Computed values

We ran HSE06+D3(BJ) on a neutral O interstitial in W2S3Se in Imm2 (24-atom cell, from the pure elements) (remark: doubtful: it includes the strain energy of another functional's geometry) and found that its energy of formation is -0.09 eV.
When a neutral Si vacancy (next to 2 Ge, 3 Si and 5 W) in W3MoGe2Si6 in Pm (24-atom cell, from the pure elements) is calculated with DFT (PBEsol), the energy of formation is 2.70 eV.
When a neutral B interstitial in LaRhSn3 in I4mm (25-atom cell, from the pure elements) is calculated with optB88-vdW (remark: doubtful: it includes the strain energy of another functional's geometry), the energy of formation is 2.01 eV.
When a neutral copper interstitial in BaCuZn2 in #166 (pure-element reservoirs, 32-atom supercell) is calculated with r2SCAN meta-GGA, the energy of formation is 0.43 eV.
When neutral oxygen in an interstitial position in RuPd7 in #225 (Ru-rich limit, 32-atom supercell) is calculated with MACE-MPA-0 (machine-learned potential), the energy of formation is 0.70 eV.
When a neutral La vacancy (13-fold site) in La3ZnO in Imma (30-atom cell, from the pure elements) is calculated with HSE06 hybrid DFT (remark: doubtful: it includes the strain energy of another functional's geometry), the energy of formation is 1.21 eV.
We ran HSE06 hybrid DFT on a neutral tellurium antisite on the gallium site in ordered In0.5Ga0.25Al0.25Te in #121 (pure-element reservoirs, 32-atom supercell) (remark: doubtful: it includes the strain energy of another functional's geometry) and found that its energy of formation is 2.99 eV.
We ran TPSS on a neutral C vacancy (site 2 of 2) in Si8C7Ge in F-43m (64-atom cell, from the pure elements) (remark: doubtful: it includes the strain energy of another functional's geometry) and found that its energy of formation is 4.77 eV.
When a neutral Pd-on-Mg antisite (site 1 of 3) in Mg2Pd3Sb in P-3m1 (36-atom cell, from the pure elements) is calculated with r2SCAN meta-GGA, the energy of formation is 0.95 eV.
When a neutral Cu vacancy (next to 6 Al and 4 Cu) in CoCu5Al4 in C2/m (30-atom cell, from the pure elements) is calculated with DFT (PBEsol), the energy of formation is 1.14 eV.
We ran AM05 on a neutral Sb-on-Te antisite in AuSbTe2 in Cmmm (32-atom cell, from the pure elements) (remark: doubtful: it includes the strain energy of another functional's geometry) and found that its energy of formation is -0.10 eV.
When a neutral rubidium vacancy in ordered Cs1.5Rb0.5CuP in #6 (pure-element reservoirs, 32-atom supercell) is calculated with DFT (PBEsol), the energy of formation is 0.77 eV.
We ran HSE06 hybrid DFT on a neutral zinc interstitial in HgZn5Se6 in #146 (pure-element reservoirs, 24-atom supercell) (remark: doubtful: it includes the strain energy of another functional's geometry) and found that its energy of formation is 2.28 eV.
When neutral helium in an interstitial position in Ba2CuZn3Sn4 in #115 (pure-element reservoirs, 30-atom supercell) is calculated with r2SCAN meta-GGA, the energy of formation is 1.30 eV.
When a neutral nitrogen vacancy (6-fold site) in Hf3Zr3TiN8 in #166 (pure-element reservoirs, 60-atom supercell) is calculated with r2SCAN+SOC (remark: doubtful: it includes the strain energy of another functional's geometry), the energy of formation is 4.32 eV.
We ran DFT (PBEsol) on a neutral thallium vacancy in TlPdF3 in #221 (pure-element reservoirs, 40-atom supercell) and found that its energy of formation is 1.37 eV.